| Crystal | Symmetry | Method | Result |
|---|---|---|---|
| LiNb(PO4)2 | C2/m | r2SCAN | Nb quadrupolar coupling constant C_Q (absolute value) 25.0 MHz; highest ν_NQR(Nb) 4.09 MHz; V_zz(P) -4.61 ×10²¹ V/m²; EFG asymmetry parameter η at the P site 0.27 |
| O3-type KCrO2 | - | r²SCAN+U | Cr quadrupolar coupling constant C_Q (absolute value) 5.77 MHz; highest ν_NQR(Cr) 2.89 MHz; V_zz(O) -2.41 ×10²¹ V/m²; EFG asymmetry parameter η at the O site 0.00; O quadrupolar coupling constant C_Q (absolute value) 1.49 MHz; highest ν_NQR(O) 0.448 MHz |
| intermetallic ZrNb2Ga | Cmcm, orthorhombic | r2SCAN | Ga quadrupolar coupling constant C_Q (absolute value) 21.1 MHz; highest ν_NQR(Ga) 10.7 MHz |
| Sc2VMoO6 (scandium vanadium molybdenum oxide) | R3, rhombohedral | r²SCAN+U | Mo quadrupolar coupling constant C_Q (absolute value) 0.201 MHz; highest ν_NQR(Mo) 0.060 MHz |